Simulation summary

Q: What does LDA give for P replacing O (P_O) (4-fold site) in Na2SiO3 in Cmc21 (1/18 substitution)?
A: The cell spin magnetic moment is 1 μ_B and the maximum site-projected spin moment is 0.316 μ_B.

Task: estimate the PET-OMAD-S+D3(BJ) (machine-learned potential) result for an ultrathin sheet of CdCl2 in R-3m (layer count 2).
Answer: energy of cleavage 0.29 J m-2

Task: estimate the GGA-PBE result for C replacing N (C_N) in GeSi2N4 in I-42d (1/16 substitution).
Answer: a 6.612 Å, lattice parameter c 6.711 Å, ⟨d_NN⟩ (dopant site, 3-fold coordination) 1.862 Å and change in cell volume per atom 1.153 %

Q: What does PET-MAD-S 1.6 (machine-learned potential) give for a (100)-oriented surface of NbW2 in I4/mmm (film thickness 6.4 Å)?
A: The surface energy per unit area is 3.52 J m-2.

Q: What does GGA-PBEsol give for ordered SrTe0.5S0.5 in P4/mmm?
A: The volume per atom is 31.6 Å³/atom.

Task: estimate the GGA-PBE result for a (110)-oriented surface of L21 Co2MnGa (film thickness 8.1 Å).
Answer: surface energy per unit area 2.09 J m-2

Q: What does GGA-PBEsol give for the (11-20) surface of PtCoSi4 in R-3m (3.9 Å film)?
A: The work function φ is 4.82 eV.

Q: What does HSE06 give for the (001) surface of Ge in P43212 (9.0 Å film, hydrogen-capped)?
A: The calculated VBM–CBM gap is 1.89 eV.

Task: estimate the GGA-PBEsol result for ordered K0.5Na0.5GaTe2 in I422.
Answer: Debye temperature (elastic) 171.6 K

Q: What does revPBE+D3(BJ) give for an ultrathin sheet of TlGa3Ge4Te4 in Cm (number of layers: 1) (remark: doubtful)?
A: The valence band maximum below the vacuum level is 4.74 eV.

Task: estimate the HSE06@PBE result for an ultrathin sheet of ordered MoSe1.25S0.75 in Cm (number of layers: 1) (remark: doubtful).
Answer: CBM depth below vacuum 3.49 eV

Task: estimate the r²SCAN result for MnRuO3 in R3c (remark: doubtful).
Answer: net magnetization 0.60 Bohr magnetons per atom

Task: estimate the PBE+D3(BJ) result for Si replacing As (Si_As) (site 3 of 3) in a sheet of ordered GeAs0.5P0.5 (doped with 16.7% silicon) (remark: doubtful).
Answer: valence band maximum below the vacuum level 5.24 eV

Task: estimate the rev-vdW-DF2 result for ordered Si0.75Ge0.25PBr in C2.
Answer: volumetric mass density 3.037 g cm⁻³, mean nearest-neighbor separation 2.232 Å, a 7.809 Å, cell length b 11.47 Å, lattice parameter c 7.469 Å and conventional unit cell angle β 101.1 °

Q: What does GGA-PBEsol give for Bi substituting for Zr in HfZr2Se6 in P-3m1 (1 in 8) (remark: doubtful: it includes the strain energy of another functional's geometry)?
A: The energy of substitution is 4.33 eV.

Task: estimate the GGA-PBEsol result for a neutral N vacancy (V_N) (site 1 of 5) in ordered In0.2Al0.8N in R3m (40 atoms per supercell).
Answer: avg. 1NN radial relaxation around the defect (+ outward, − inward) -0.073 Å and maximum host-atom displacement 0.154 Å

Task: estimate the LDA result for a (10-10)-oriented surface of w-BN (film thickness 8.9 Å).
Answer: CBM depth below vacuum 2.99 eV
When BN (cubic, F-43m) is measured, the electron affinity is -0.3 eV.

Task: estimate the r²SCAN result for the (110) surface of MnCoAlSi in F-43m (7.9 Å film) (remark: doubtful: it includes the strain energy of another functional's geometry).
Answer: surface energy per unit area 2.29 J m-2

Q: What does MACE-MPA-0 (machine-learned potential) give for Cd2ZnS2Se in P3m1?
A: The heat of formation is -0.64 eV atom⁻¹.

Q: What does LDA give for the neutral B interstitial (B_i) in rock-salt HfC (Hf-rich limit, 32-atom supercell) (remark: doubtful: it includes the strain energy of another functional's geometry)?
A: The defect formation energy is 2.19 eV.

Task: estimate the GGA-PBEsol result for In5PAsSb3 in R3m.
Answer: frequency of the lowest Γ-point optical mode (negative values denote imaginary frequencies) 24.38 cm^-1

Task: estimate the LDA result for ordered HfSe0.5Te1.5 in P3m1.
Answer: density of states within about 0.4 eV of the Fermi energy 0.433 states/eV per atom

Q: What does GGA-PBE give for a (11-20)-oriented surface of GaAl2P3 in P3m1 (film thickness 3.9 Å)?
A: The calculated VBM–CBM gap is 2.11 eV.

Task: estimate the GGA-PBEsol result for a (100)-oriented surface of SrCu2Sb2 in P4/nmm (film thickness 4.5 Å).
Answer: surface energy per unit area 0.65 J m-2